Calculated properties

Q: What does r²SCAN+rVV10 give for tetragonal AlGaAs<sub>2</sub>(100) [zincblende (110)] on an orthorhombic P<sub>2</sub>O<sub>5</sub>(100) substrate?
A: The work of separation is 0.36 J/m², the closest atomic contact across the interface is 1.83 Å and the dipole-induced potential shift at the interface is -1.22 eV.